Calculated properties

r2SCAN predicts that Sc8Ge3Te4Se (R-3m) has a reflectivity (450 nm) of 37 %, a reflectivity (550 nm) of 36 %, a reflectivity (633 nm) of 43 % and a reflectivity (650 nm) of 44 %. r2SCAN predicts that ZnAu4Pd (C2/m) has a reflectivity (450 nm) of 50 %, a reflectivity (550 nm) of 56 %, a reflectivity (633 nm) of 64 % and a reflectivity (650 nm) of 66 %. r2SCAN predicts that Mg6Ag5Au (Cmmm) has a reflectivity (450 nm) of 83 %, a reflectivity (550 nm) of 80 %, a reflectivity (633 nm) of 72 % and a reflectivity (650 nm) of 71 %. r2SCAN predicts that SnNiMg (F-43m) has a reflectivity (450 nm) of 40 %, a reflectivity (550 nm) of 50 %, a reflectivity (633 nm) of 61 % and a reflectivity (650 nm) of 62 %. r2SCAN predicts that Al4Ag2LaSi (P4/nmm) has a reflectivity (450 nm) of 54 %, a reflectivity (550 nm) of 54 %, a reflectivity (633 nm) of 52 % and a reflectivity (650 nm) of 53 %. r2SCAN gives Pd3ScY2 (P-3m1) a reflectivity (450 nm) of 33 %, a reflectivity (550 nm) of 47 %, a reflectivity (633 nm) of 61 % and a reflectivity (650 nm) of 63 %. r2SCAN predicts that Mo8W3Ta (Immm) has a reflectivity (450 nm) of 58 %, a reflectivity (550 nm) of 56 %, a reflectivity (633 nm) of 59 % and a reflectivity (650 nm) of 60 %. r2SCAN+rVV10 gives BaCaN (R3m) a reflectivity (450 nm) of 28 %, a reflectivity (550 nm) of 25 %, a reflectivity (633 nm) of 22 % and a reflectivity (650 nm) of 20 %. r2SCAN gives Al3PdZr3Ge2 (P-62m) a reflectivity (450 nm) of 48 %, a reflectivity (550 nm) of 51 %, a reflectivity (633 nm) of 55 % and a reflectivity (650 nm) of 55 %. r2SCAN predicts that Sn4AuPd (P4/mmm) has a reflectivity (450 nm) of 60 %, a reflectivity (550 nm) of 71 %, a reflectivity (633 nm) of 77 % and a reflectivity (650 nm) of 77 %. r2SCAN predicts that CoMn2V (P4/mmm) has a reflectivity (450 nm) of 54 %, a reflectivity (550 nm) of 51 %, a reflectivity (633 nm) of 49 % and a reflectivity (650 nm) of 49 %. r2SCAN predicts that AgPtCa4 (P4/mmm) has a reflectivity (450 nm) of 69 %, a reflectivity (550 nm) of 79 %, a reflectivity (633 nm) of 72 % and a reflectivity (650 nm) of 71 %.